Calculated properties

## Si–O bond cleavage by aqueous F⁻ in the low-k organosilicate cluster model Si(CH3)(OH)2-OSiH3, 1 further explicit water, etchant at 1 mol/L, associative path
DLPNO-CCSD(T)/CBS//B3LYP-D4 plus ωB97M-V/SMD solvation results
remark: this method missed its lab check; the change with temperature is unreliable; with so few waters the barrier may be far off
log10 of the Eyring rate per bond in s⁻¹ (80 °C, 1 mol/L of etchant): 7.4

## the aqueous cleavage of the W-O bond of WO2(OH)-OWO2OH (a cluster model of WO3) by HF2⁻, 6 further explicit waters, etchant at 1 mol/L, a path on which the metal first binds the new group
r2SCAN-D4/SMD//B3LYP-D4 results
remark: this method missed its lab check; the change with temperature is unreliable; the metal has fewer neighbors than in many solids, so may react far more easily than its film; the metal may hold too few waters; ωB97M-V's barriers on metals are below measured ones; forms with a further bridge, which can be much lower, were left out
log10 of the Eyring rate per bond in s⁻¹ (80 °C, 1 mol/L of etchant): 5.0

## aqueous cleavage of the Si-B bond of SiH2(OH)-BH3⁻ (a cluster model of boron-doped silicon) by HF with H3O⁺, 3 further explicit waters, etchant at 1 mol/L, its parts already together, direct path with no adduct
ωB97M-V/C-PCM//B3LYP-D4 results
remark: this method missed its lab check; the change with temperature is unreliable
log10 of the Eyring rate per bond in s⁻¹ (80 °C, 1 mol/L of preassociated etchant): 3.6

## aqueous cleavage of the Si-C bond of Si(OH)2-CH2 in the ring Si(OH)2CH2(SiH2CH2) (a cluster model of SiC or SiCO) by HF, 3 further explicit waters, etchant at 1 mol/L, associative path
ωB97M-V/C-PCM//B3LYP-D4 results
remark: this method missed its lab check; the change with temperature is unreliable
log10 of the Eyring rate per bond in s⁻¹ (80 °C, 1 mol/L of etchant): -4.7

## the aqueous cleavage of the Si-N bond of Si(NHSiH3)2F-NHSiH3 (a cluster model of silicon nitride) by acetic acid, 3 further explicit waters, etchant at 1 mol/L, associative path
PBE0-D3(BJ)/SMD//B3LYP-D4 results
remark: this method missed its lab check; the change with temperature is unreliable; ωB97M-V's Si-N barriers are far below those from measured etch rates
log10 of the Eyring rate per bond in s⁻¹ (80 °C, 1 mol/L of etchant): 3.2

## cleavage of the Si–Si bond in the Si cluster model SiH2(SiH3)-SiH3 by HF in water, 4 further explicit waters, etchant at 1 mol/L, direct path with no adduct
LC-ωPBE-D3(BJ)/SMD//B3LYP-D4 results
remark: this method missed its lab check; the change with temperature is unreliable
log10 of the Eyring rate per bond in s⁻¹ (80 °C, 1 mol/L of etchant): -6.4

## the aqueous cleavage of the Si-O bond of Si(CH2CH2CF3)(CH3)2-OSiH3 (a cluster model of a silylated oxide or low-k film) by H3PO4, 3 further explicit waters, etchant at 1 mol/L, direct path with no adduct
r2SCAN-D4/SMD//B3LYP-D4 results
remark: this method missed its lab check; the change with temperature is unreliable
log10 of the Eyring rate per bond in s⁻¹ (80 °C, 1 mol/L of etchant): -4.2
log10 of the Eyring rate per bond in s⁻¹ (160 °C, 1 mol/L of etchant): -3.1

## Si–O bond cleavage in Si(OH)2F-OSi(OH)3 (a cluster model of SiO2) by H3PO4 in aqueous solution, 2 further explicit waters, etchant at 1 mol/L, associative path
PBE0-D3(BJ)/SMD//B3LYP-D4 results
remark: this method missed its lab check; the change with temperature is unreliable
log10 of the Eyring rate per bond in s⁻¹ (80 °C, 1 mol/L of etchant): 4.4
log10 of the Eyring rate per bond in s⁻¹ (160 °C, 1 mol/L of etchant): 3.9

## Ti-O hydrolysis step in acidic wet etching of TiO2 (modeled by the Ti(OH)3-OTi(OH)3 cluster) with aqueous H3O⁺, no further explicit waters, etchant at 1 mol/L, hydrolysis
LC-ωPBE-D3(BJ)/SMD//B3LYP-D4 results
remark: this method missed its lab check; the change with temperature is unreliable; the metal has fewer neighbors than in many solids, so may react far more easily than its film; the metal may hold too few waters; with so few waters the barrier may be far off; ωB97M-V's barriers on metals are below measured ones; forms with a further bridge, which can be much lower, were left out
log10 of the Eyring rate per bond in s⁻¹ (80 °C, 1 mol/L of etchant): 5.7
log10 of the Eyring rate per bond in s⁻¹ (160 °C, 1 mol/L of etchant): 7.1

## the aqueous cleavage of the Ti-O bond of Ti(OSiH3)2(OH)-OSiH3 (a cluster model of a silicate of Ti) by water, 3 further explicit waters, in pure water, hydrolysis
ωB97M-V/C-PCM//B3LYP-D4 results
remark: this method missed its lab check; the change with temperature is unreliable; the metal has fewer neighbors than in many solids, so may react far more easily than its film; the metal may hold too few waters; ωB97M-V's barriers on metals are below measured ones; forms with a further bridge, which can be much lower, were left out
log10 of the Eyring rate per bond in s⁻¹ (80 °C, in pure water): 4.0
log10 of the Eyring rate per bond in s⁻¹ (160 °C, in pure water): 3.8

## the aqueous cleavage of the Si-O bond of Si(CH3)2(OH)-OSiH3 (a cluster model of a low-k organosilicate) by two HF, 3 further explicit waters, etchant at 1 mol/L, its parts already together, associative path
LC-ωPBE-D3(BJ)/SMD//B3LYP-D4 results
remark: this method missed its lab check; the change with temperature is unreliable
log10 of the Eyring rate per bond in s⁻¹ (80 °C, 1 mol/L of preassociated etchant): -0.4

## the aqueous oxidation of the Si-H bond of SiH2(NH2)-H (a cluster model of hydrogen-rich nitride or polysilazane) by peracetic acid, 3 further explicit waters, etchant at 1 mol/L, multistep oxidation
PBE0-D3(BJ)/SMD//B3LYP-D4 results
remark: this method missed its lab check; the change with temperature is unreliable; probably overstates the barrier, as another protonated group would leave first
log10 of the Eyring rate per bond in s⁻¹ (80 °C, 1 mol/L of etchant): 5.5